RuO4 adsorbed on a full inhibitor layer of methanesulfonic acid (bound by MeSO3H + OH* → CH3SO3* + H2O; 0.7 per nm²) on methylated amorphous SiO2 with 2.8 Si-CH3/nm² and 1.4 OH/nm² (model of SiOCH) (1.45 nm² cell) was studied in transition-state theory on r2SCAN+rVV10 (remark: not checked against measurements; one patch of a glass that a learned potential made; the slab may have a lower form; with estimated vibrations), where its Arrhenius desorption activation energy of the intact molecule at 250 °C equals 0.37 eV, its log10(ν_des / s⁻¹) for desorption of the intact molecule at 250 °C equals 15.4, its 150 °C rate constant for desorption as the intact molecule, as log10(k/s⁻¹) equals 11.0, its 250 °C rate constant for desorption as the intact molecule, as log10(k/s⁻¹) equals 11.9 and its 350 °C rate constant for desorption as the intact molecule, as log10(k/s⁻¹) equals 12.4.
F_i–Zn_Si in elemental silicon-I (charge 0, spin 1/2, about Cs symmetry, nucleus: F with 1 Si at 1.65 Å and 1 Zn at 2.07 Å, part of the defect, 2.89 Å from the atom with the most spin) was studied in PBEsol on HSE06 geometries (remark: in a test radical the isotropic part was over 25% off the all-electron value), where its ¹⁹F isotropic hyperfine interaction A_iso equals 32.4 MHz and its ¹⁹F axial hyperfine parameter (A∥ − a_iso)/2 equals 6.35 MHz.
layered hexagonal (held flat) AlN with La on 16.7% of the cation sites, with the dopants filling adjacent basal planes in turn (stress-free, Al40La8N48 cell) was studied in HSE06 on r2SCAN+rVV10 geometries (remark: this method missed its lab check), where its computed bandgap (counting any defect levels) equals 1.65 eV.
Within HSE, defect complex V_O + 2 F near the heterointerface of an amorphous Al2O3 film on amorphous InGaZnO4 (2.0 Å into the amorphous Al2O3 from interface 2) (remark: one site in one model; not checked against measurements) is found to have a total energy gain from adding 2 free F atoms, charge state 0 throughout of 11.30 eV.